Simulation summary

Calculations on gaseous SnF(NH2) (name: amidofluorotin) with binary-encounter-Bethe (BEB) theory on G0W0 levels//ωB97X-D3(BJ) (remark: not checked against measurements) yield an E(σ$_{max}$) for electron-impact ionization of 76 eV.
With rev-vdW-DF2, we obtain for the elementary step Al(CH$_3$)$_3$* → Al(CH$_3$)$_2$* + CH$_3$* over Mo(321) in the presence of 3.0 preadsorbed (CH$_3$)$_3$CN species per nm² (surface cell area 1.67 nm²) (remark: the layer has a lower arrangement that the search missed; the layer rearranges into a higher form than its reference, and a lower one may exist; the search may have missed a lower arrangement of the layer) a d$_{TS}$(Al-C), breaking bond of 2.50 Å, an imaginary frequency of the transition state (magnitude, rigid slab) of 64 1/cm, a q$_{ads}$(TS), net Bader charge of -0.20 e and an E$_{ZPE}$(TS) − E$_{ZPE}$(IS) of 0.02 eV.
With PBEsol, we obtain for the band of the bend of OH bonded to Si (mixed with the Si-O stretch of OH bonded to Si; motion of the slab's own bonds; the lower in wavenumber of 2 such; one mode per cell) at the reacting site after the step O-Ru(C5H5)* + H2O → O-Ru(OH)* + CpH (earlier: RuCp2 binds at O-H and loses Cp as CpH) on (101) surface of α-cristobalite SiO$_2$ with 4.9 Q³ silanols/nm² (cell area 1.6 nm²) (remark: not checked against measurements; the product may have lower forms) an out-of-plane IR intensity per cell of 79 km/mol.
Calculations on an O atom (bonded to 2 In and 1 Zn; 3.37 Å from the defect) at an O vacancy with one H 3.7 Å away (charge -1; as H on metal; the missing O was bonded to 1 In and 2 Zn; the metals nearest to the vacant site are Zn at 1.7 Å, In at 1.8 Å, Zn at 1.8 Å, Zn at 3.0 Å and In at 3.4 Å) in amorphous In-Zn mixed oxide with a molar In-to-Zn ratio of 2:1 with HSE06 on r2SCAN geometries (remark: such values missed their lab check; a learned potential made the glass; it may ionize in a larger cell; metals trap two of the electrons, and in HSE06 such forms are almost never as stable as charge +1) yield a ¹⁷O quadrupole coupling C_Q (eQV_zz/h) of 2.46 MHz.
Calculations on a Ga atom (bonded to 4 O; 3.09 Å from the defect) at an O vacancy (charge 0; the missing O was bonded to 1 Ga and 2 Zn; nearest metals Zn at 1.4 Å, Ga at 1.7 Å, Zn at 1.9 Å, Ga at 3.1 Å and Ga at 3.4 Å) in amorphous Ga-Zn mixed oxide with a molar Ga-to-Zn ratio of 1:1 with LAK on r2SCAN geometries (remark: such values missed their lab check; a learned potential made the glass) yield a ⁷¹Ga quadrupolar coupling constant C_Q of 11.1 MHz.
With LAK on r2SCAN geometries, we obtain for an O atom (bonded to 4 In; 2.97 Å from the defect) at an O vacancy holding one H (charge -1; as H on metal; the missing O was bonded to 2 In and 1 Ga; nearest metals Ga at 1.6 Å, In at 1.9 Å, In at 2.4 Å, In at 3.1 Å and Ga at 3.1 Å) in amorphous In-Ga oxide (In:Ga = 2:1) (remark: such values missed their lab check; a learned potential made the glass; metals trap two of the electrons, and in HSE06 such forms are almost never as stable as charge +1) a ¹⁷O quadrupole coupling C_Q (eQV_zz/h) of 2.34 MHz.
With LAK on r2SCAN geometries, we obtain for an O atom (bonded to 2 In and 2 Ga; 2.96 Å from the defect) at an O vacancy holding one H (charge -1; as H on metal; the missing O was bonded to 2 Ga; nearest metals Ga at 1.4 Å, Ga at 1.7 Å, Ga at 2.6 Å, In at 2.9 Å and In at 3.5 Å) in amorphous In-Ga mixed oxide with a molar In-to-Ga ratio of 1:2 (remark: such values missed their lab check; a learned potential made the glass; metals trap two of the electrons, and in HSE06 such forms are almost never as stable as charge +1; the sign means little, as η is near 1) a ¹⁷O quadrupole coupling C_Q (eQV_zz/h) of -2.87 MHz.
With LAK with a full core hole on r2SCAN geometries, we obtain for an O atom (neighbours Ga at 1.85 Å (which has 4 O), Ga at 1.96 Å (4 O), Zn at 2.01 Å (4 O), Ga at 2.25 Å (5 O); 3.12 Å from the defect) at an O vacancy (charge +2; the missing O was bonded to 1 Ga and 2 Zn; nearest metals Ga at 2.3 Å, Zn at 2.9 Å, Ga at 2.9 Å, Zn at 2.9 Å and Ga at 3.3 Å) in amorphous Ga-Zn mixed oxide with a molar Ga-to-Zn ratio of 5:1 (broadened by 1 eV, energy scale aligned to the experimental peak of ZnO) (remark: such values missed their lab check; a learned potential made the glass) an O K-edge absorption threshold (taken at a cross-section of 0.25 Mb) of 532.68 eV, an intensity-weighted mean energy of the O K-edge absorption (528–548 eV) of 538.88 eV, a location of the 1st of 4 maxima in the O K-edge absorption cross-section of 534.8 eV, an O K-edge XAS peak position (peak 2 of 4) of 538.5 eV, an energy position of peak 3 of 4 in the O K-edge absorption spectrum of 541.3 eV and an O K-edge NEXAFS peak position (4th of 4) of 544.5 eV.
Calculations on the ligand transfer F* + Ga(CH3)3 → CH3* + GaF(CH3)2, which hands CH3 to a top Hf atom (originally bonded to 5 F and 3 O) on fluorinated monoclinic HfO2(-111), with 18.3 F per nm² (1.31 nm² cell) with rev-vdW-DF2//r2SCAN+rVV10 (remark: r2SCAN+rVV10 missed its lab check on barriers; a lower path may exist; a more strongly bound state lies off this path; the starting site has a lower form; the surface is metastable, as it has a lower form) yield an overall barrier including desorption (largest rise from any state to a later one) of 1.38 eV.
Calculations on a scandium–oxygen defect pair (Sc$_\text{Si}$–O$_\text{i}$) in 4H-silicon carbide (space group P6$_3$mc, hexagonal) (4H polytype, charge 0, spin 1/2, on the quasi-cubic site of Si, about Cs symmetry, nucleus: Si with 4 C at 1.84 to 1.93 Å, 4.8 Å from the atom with the most spin) with DD-PBE0 on HSE06 geometries yield a Voronoi atomic spin population ρ of 0.008 electrons.
Calculations on hydrogen in-diffusion at the ferromagnetic nickel(100) surface (without tunnelling corrections, from the most favourable site in the first 2.15 Å below the surface to the most favourable one 2.15–4.3 Å deep, 1.8 H atoms/nm²) with BEEF-vdW + harmonic transition-state theory on rescaled rev-vdW-DF2 geometries and vibrations (remark: the same calculation in rev-vdW-DF2 missed its lab check) yield a decadic logarithm of the 200 °C rate coefficient in s⁻¹ of 8.8, a decadic logarithm of the 300 °C rate coefficient in s⁻¹ of 9.6 and a decadic logarithm of the 400 °C rate coefficient in s⁻¹ of 10.1.
Calculations on the reaction Ga(NMe2)2* + F* + Ga(NMe2)3(g) → Ga(NMe2)3* + GaF(NMe2)2(g) at a top Ga atom (originally bonded to 3 N and 3 F) on 3/4-ML F-covered GaN(0001) (ML = one F per top Ga) (1.40 nm² surface cell) with rev-vdW-DF2//r2SCAN+rVV10 (remark: not checked against measurements; a state may be metastable; includes a rearrangement of the surface; the polar slab has an unscreened field) yield a ligand uptake energy (negative = exothermic) of 1.17 eV.
Calculations on antisite nitrogen on the boron sublattice in c-boron nitride (μ$_{tot}$(q = 0) = 0 μB, μ$_{tot}$(q = -1) = 1 μB) with HISS (remark: a lower electronic state was found; such values missed their lab check) yield a reorganisation energy λ for q = 0, starting at the q = -1 equilibrium geometry of 2.41 eV, a Huang–Rhys factor in charge state 0, starting from the geometry of charge state -1 of 23, an effective mode energy in charge state 0, one-dimensional 0/-1 configuration coordinate of 102 meV, an effective mode energy in charge state -1, one-dimensional 0/-1 configuration coordinate of 80 meV and a PL FWHM (0 K, hole capture, initial charge -1) of 0.71 eV.
Calculations on vacancy-mediated migration of germanium in hafnium carbide (HfC) (space group Fm-3m, cubic) (substitutional on the C site, paired with V_C) with optB86b-vdW on r2SCAN geometries (remark: the same calculation in r2SCAN missed its lab check) yield a Q at fixed vacancy concentration of 3.41 eV.
With r2SCAN, we obtain for an extra H atom in amorphous Ti42C17N41 (mean over cells, without zero-point energy) (remark: not checked against measurements; for H in metallic glasses such barriers are mostly above the measured ones; a learned potential made the glass) an activation energy for permeation per atom relative to H$_2$ gas of 1.14 eV and an activation energy for diffusion Q$_d$ of 1.67 eV.
With r2SCAN, we obtain for a Ga atom (bonded to 4 O; 3.71 Å from the defect) at interstitial H (charge +1; as a hydroxyl; nearest metals Zn at 2.4 Å, Zn at 2.4 Å, Zn at 2.4 Å, Zn at 2.6 Å and In at 2.7 Å) in non-crystalline In–Ga–Zn oxide with [In]:[Ga]:[Zn] = 1:1:4 (remark: such values missed their lab check; a learned potential made the glass; includes a lasting rearrangement of the glass) a ⁷¹Ga quadrupolar coupling constant C_Q of -13.2 MHz and a η$_Q$ of 0.60.
Calculations on the reaction CH3NCH* → CH3N* + CH* on Al-terminated D023-ZrAl3(110) with r2SCAN+rVV10//rev-vdW-DF2 (remark: the same calculation in rev-vdW-DF2 missed its lab check) yield an E$_a$ from the adsorbed reactant of 0.93 eV.
With RPBE ΔSCF on r2SCAN+rVV10 geometries, we obtain for a Cl atom (in Cl3Mo; bonded to Mo, and to 2 Cu of the surface) of the adsorbed product of the step MoCl4* → MoCl3* + Cl* (earlier: MoCl5 dissociates at its bond to Cl) on bare Cu(111) (coverage 1.14 per nm²) (remark: not checked against measurements; the product may have lower forms) a ΔBE(Cl 2p3/2) vs. Cl bonded to H in HCl(g) (adsorbate-free surface work function Φ added) of -4.22 eV.
With HSE06 on r2SCAN geometries, we obtain for an In atom (bonded to 5 O and 1 H; to 6 O without the defect; 2.07 Å from the defect) at an O vacancy holding one H (charge +1; as H on metal; the missing O was bonded to 1 In and 2 Ga; nearest metals Ga at 1.6 Å, In at 2.3 Å, Ga at 2.7 Å, Ga at 2.9 Å and Ga at 3.2 Å) in amorphous In-Ga mixed oxide with a molar In-to-Ga ratio of 1:5 (remark: such values missed their lab check, which had only other elements; a learned potential made the glass; includes a lasting rearrangement of the glass) a quadrupole coupling constant C_Q of ¹¹⁵In of 86 MHz.
With LAK on r2SCAN geometries, we obtain for heavily doped InGaZnO$_4$ (R3m) in which 1.4×10²¹ bromine atoms per cm³ replace 2.78% of the oxygen atoms (Ga and Zn in separate layers, periodic neutral dopants, site beside 1 Ga and 3 Zn, undoped r2SCAN lattice, site symmetry m, no SOC) (remark: not checked against measurements) a Fermi energy referenced to the CBM (RBA, dopant-free host, same electron density) of 1.309 eV and a DOS at the Fermi level in the rigid-band approximation (undoped host, same electron density) of 2.1e+21 per eV per cm³.
With DD-RSH-CAM, we obtain for tungsten-site platinum in tungsten trioxide (WO$_3$) (space group P2$_1$/c, monoclinic) (remark: this charge state isn't settled) a distance between Pt and its nearest neighbor O in the +4 charge state of 1.87 Å, a Pt dopant offset from the lattice site at q = +4 of 0.43 Å, a distance between Pt and its nearest neighbor O in the +1 charge state of 1.90 Å, a Pt dopant offset from the lattice site at q = +1 of 0.25 Å, a distance between Pt and its nearest neighbor O in the 0 charge state of 1.89 Å and a Pt dopant offset from the lattice site at q = 0 of 0.26 Å.
Calculations on the (111) surface plane of zirconium nitride (ZrN) (space group Fm-3m, cubic) (Zr atom 2.12 Å beneath the outermost atom on one side of a stepped slab, thickness 15.9 Å, in-plane cell 6.49 Å × 6.49 Å, cell angle 60°) with r2SCAN (remark: r2SCAN probably overstates the clean faces' magnetism) yield a partial charge from Bader analysis of 2.18 e, a d$_{min}$(Zr-N) of 2.279 Å and an on-site magnetic moment m of 0.00 μ_B.
With PBEsol with a finer k-mesh on r2SCAN+rVV10 geometries, we obtain for the short-circuited TiN(111)/wz-Al$_{0.67}$Sc$_{0.33}$N(0001)/TiN(111) heterostructure with each electrode terminated by its Ti plane (8 cation planes thick, ordered alloy with zigzag chains of the rarer cation, rock-salt TiN strained to fit the film, single domain, with Mg in place of all the outermost cations at its top interface, at the top electrode) (remark: the same calculation in r2SCAN+rVV10 missed its lab check; the electrode is strained by up to 5.6%; an interface reacted; includes any change in the interface's bonding) an electron barrier with polarization pointing away from the electrode minus that with it pointing toward the electrode of 0.45 eV.
With rev-vdW-DF2, we obtain for the reaction AlCl3* → AlCl2* + Cl* on Al-terminated θ-CuAl2(001) precovered with 2.2 dmap per nm² (1.83 nm² cell, dmap: 1-dimethylamino-2-propoxide) (remark: the layer rearranges into a higher form than its reference, and a lower one may exist) a d$_{TS}$(Al-Cl), breaking bond of 3.47 Å, an imaginary frequency of the transition state (magnitude, rigid slab) of 47 1/cm, a q$_{ads}$(TS), net Bader charge of -1.69 e and an E$_{ZPE}$(TS) − E$_{ZPE}$(IS) of -0.01 eV.